Computed values

Task: estimate the TASK result for an N dangling bond (backed by three Ga) near the interface of Si$_3$N$_4$ on GaN(1$\bar{1}$00) (z = 0.8 Å into GaN, with z = 0 at interface 1) (remark: one site in one model; the carrier is trapped on other atoms nearby; the same calculation in HSE06 failed its lab check on Si and SiC).
Answer: transition level above valence band of GaN (+1/0) 0.43 eV and transition level above valence band of GaN (0/-1) 1.23 eV